First-principles data

Mn on the Ni sublattice at the Σ5 (310)[001] symmetric tilt GB of NiSi2 with the fluorite structure, Ni substitutional site, 0.9 Å off the boundary plane, 1 solute/0.92 nm²
functional: r2SCAN
remark: not checked against measurements
bulk-to-segregation-site energy difference for the solute, substitutional in bulk NiSi2 as reference (negative = exothermic segregation): 0.73 eV